Computed values

When orthorhombic CdLi2SiSe4 [Pmn21] is calculated with MACE-MPA-0+D3(BJ) (machine-learned potential), the Voigt–Reuss–Hill shear modulus is 12.95 GPa, the Hill-averaged Young's modulus is 34.95 GPa, the νH is 0.350, the longitudinal acoustic velocity (polycrystalline average) is 3.656 km s⁻¹, the shear sound speed (polycrystalline) is 1.757 km s⁻¹ and the Debye temperature ΘD from the average sound velocity is 206.0 K. When triclinic In3ZnAsSe4 [P1] (P1 order with 50% unlike pairs) is calculated with evGW0@r2SCAN, the calculated energy band gap is 1.83 eV. We ran HSE06 hybrid DFT on tetragonal SnZrSi2O8 [I-4] (+3% biaxial strain in the (001) plane, other dimensions held) and found that its calculated minimum direct band gap is 4.091 eV and its median photon energy of the optical transitions is 10.62 eV. We ran HSE06 hybrid DFT on tetragonal La4Mg3Ge [P4/mmm] (+1.5% biaxial strain in the (110) plane, other dimensions held) and found that its calculated energy band gap is 0.00 eV. When monoclinic CuSnBaSe3 [P21/m] (+2% biaxial strain in the (010) plane) is calculated with MACE-MPA-0 (machine-learned potential), the cell volume per atom is 29.2 Å3/atom. We ran r2SCAN+D3(BJ)-ATM on monoclinic C6H8N2O2 [P21/c] (at 1.5 GPa) and found that its calculated minimum direct band gap is 2.427 eV. When hexagonal platinum(II) sulfide (PtS) [P63mc] is calculated with SOGGA (remark: doubtful: it relaxed to a cell whose proportions differ from the given one's by over 8%), the E_f is -0.01 eV per atom. When PtS (cooperite, P42/mmc) is measured, the formation enthalpy is -81.6 kJ/mol. We ran r2SCAN meta-GGA on pyrite-type PbO2 [Pa-3] (+1% biaxial strain in the (001) plane, other dimensions held) and found that its avg. NN distance rNN is 2.202 Å, its distance from lead to the closest atom in its first coordination shell is 2.202 Å and its longest Pb–neighbour distance in the first coordination sphere is 2.216 Å. When trigonal In2CuCoNi2 [P3m1] is calculated with vdW-DF2 (remark: doubtful: it includes the strain energy of another functional's geometry), the E_f is 0.24 eV per atom. When SrMgLiSi2 [P42/mmc] (on the lattice of SrMgZnSi2) is calculated with TM, the DOS near EF (about ±0.2 eV) is 0.252 states/eV per atom. We ran PET-OMat-S (machine-learned potential) on rhombohedral Cd2Pb3Te5 [R-3m] and found that its E_f is -0.35 eV per atom. When tetragonal Al3Mg4AgBa2 [P-4m2] is calculated with HSEsol, the calculated energy band gap is 0.00 eV. We ran AM05 on cubic AlSc3O [Pm-3m] and found that its DOS near EF (about ±0.2 eV) is 0.637 states/eV per atom. When an isolated sheet of SnHfTeS3 is calculated with rev-vdW-DF2, the DOS near EF (about ±0.2 eV) is 0.176 states/eV per atom. When tetragonal MgSrPF [P4/nmm] is calculated with r2SCAN+rVV10, the Voigt–Reuss–Hill shear modulus is 35.74 GPa, the Hill-averaged Young's modulus is 89.20 GPa, the elastic stiffness coefficient c11 is 131.8 GPa, the elastic stiffness coefficient c12 is 18.96 GPa and the elastic stiffness coefficient c13 is 38.22 GPa. When AgCuIn [P-6m2] is calculated with DFT-LDA, the calculated energy band gap is 0.00 eV. When tetragonal CuAg2GeSe4 [I-4] is calculated with DFT (PBEsol), the E_f is -0.16 eV per atom. When monoclinic TaSrH7 [P21/m] (at 12 GPa) is calculated with LMBJ (remark: doubtful), the direction-averaged hole mass mh (harmonic mean) is 0.946 m_e. When orthorhombic Sn2NiCo4Au [Amm2] is calculated with SevenNet-0 (machine-learned potential), the lowest optical-branch frequency at the BZ center (negative for an imaginary mode) is 56.37 1/cm. We ran MS0 on Cu3Pb3Se5Te [P3m1] (on the lattice of Sn3Pb3Se5Te) and found that its calculated energy band gap is 0.00 eV. We ran PET-OMat-S (machine-learned potential) on tetragonal Al5RuTi4 [P4/mmm] and found that its Voigt–Reuss–Hill shear modulus is 68.75 GPa, its Hill-averaged Young's modulus is 172.3 GPa, its elastic stiffness coefficient c11 is 197.7 GPa, its elastic stiffness coefficient c12 is 70.75 GPa, its elastic stiffness coefficient c13 is 92.02 GPa and its elastic stiffness coefficient c33 is 146.3 GPa. When CoRuAg16 [C2/m] is calculated with DFT (PBEsol) (remark: doubtful), the D_calc is 10.75 g cm⁻³, the avg. NN distance rNN is 2.792 Å, the a-axis lattice constant is 9.400 Å, the b lattice parameter is 8.495 Å, the c lattice constant is 8.080 Å and the conventional unit cell angle β is 115.5 deg. We ran HSE06 hybrid DFT on Li2BaSiO4 [I-42m] and found that its calculated energy band gap is 6.42 eV. When V4AuAlC2 [P-6m2] is calculated with DFT (PBEsol), the E_f is -0.52 eV per atom. When Cs2LiYI6 [Fm-3m] (+2% uniaxial strain along [110], other dimensions held) is calculated with MS-PBEl, the E(ε) − E(0) is 1.185 meV per atom and the uniaxial normal stress (compression negative) is 0.361 GPa. When orthorhombic ordered NbPdGe0.5Si0.5 [Pmc21] is calculated with r2SCAN meta-GGA, the DOS near EF (about ±0.4 eV) is 0.535 states/eV per atom, the Voigt–Reuss–Hill shear modulus is 77.94 GPa, the Hill-averaged Young's modulus is 206.6 GPa, the νH is 0.325, the longitudinal acoustic velocity (polycrystalline average) is 5.805 km s⁻¹ and the shear sound speed (polycrystalline) is 2.953 km s⁻¹. We ran MGGAC on monoclinic C4H10N4O2 [P21/c] (+5.4% shear strain between [010] and [001]) and found that its calculated minimum direct band gap is 5.158 eV. We ran rMS-RPBEl on monoclinic ordered Sn2Ge0.5Si0.5C [Pm] and found that its DOS near EF (about ±0.2 eV) is 0.204 states/eV per atom. When BaSrScFeO6 [F-43m] (on the lattice of BaSrScTiO6) is calculated with r2SCAN meta-GGA, the Voigt–Reuss–Hill shear modulus is 73.38 GPa, the Hill-averaged Young's modulus is 181.9 GPa, the elastic stiffness coefficient c11 is 207.3 GPa, the elastic stiffness coefficient c12 is 70.85 GPa, the elastic stiffness coefficient c44 is 77.02 GPa and the maximum spin magnetic moment on a single atom is 2.530 μB. We ran WC on rhombohedral LaLiS2 [R-3m] and found that its direction-averaged hole mass mh (harmonic mean) is 1.061 m_e. We ran r2SCAN meta-GGA on tetragonal NiSr3N2O [P4/mmm] (+1.5% biaxial strain in the (001) plane, other dimensions held) and found that its direction-averaged hole mass mh (harmonic mean) is 0.993 m_e, its maximum spin magnetic moment on a single atom is 1.072 μB, its E(ε) − E(0) is 4.131 meV per atom and its average in-plane stress (tensile positive) is 2.558 GPa. We ran r2SCAN meta-GGA on Ti3Co2NiSi3 [Cm] and found that its E_f is -0.35 eV per atom.